Computed values

At the DFT-r2SCAN level, the bcc Mo Σ11 (113)[11̄0] symmetric tilt grain boundary containing P (one solute atom per 0.99 nm²) (remark: not checked against measurements) shows a surface segregation energy from a substitutional site in bulk Mo, solute at its most stable site on either fracture surface (negative if bound) of -3.06 eV. According to DFT-r2SCAN, Re impurity at the coincidence interface of (110)-oriented Mo and (0001)-oriented Ti (one solute atom per 1.05 nm², matched at 15:14 surface cells, rotated by 0.4°, Ti strained by 1.4% and -0.6%) (remark: not checked against measurements; an idealized interface, with no sites tried inside the Ti; the partner has distorted; a lower, rearranged form isn't counted; may depend strongly on the coverage; the host has moments that may be an artifact) has a free-surface segregation energy of a solute from a substitutional site in bulk Mo to the Mo fracture surface (negative if bound) of -0.01 eV. At the DFT-r2SCAN level, lead segregated at the Mo(001)∥TiN(001) coincidence interface (one solute atom per 0.79 nm², matched at 8:9 surface cells, rotated by 45°, TiN strained by -0.7% and -0.7%) (remark: not checked against measurements; an idealized interface, with no sites tried inside the TiN) shows a free-surface segregation energy of a solute from a substitutional site in bulk Mo to the Mo fracture surface (negative if bound) of -4.23 eV.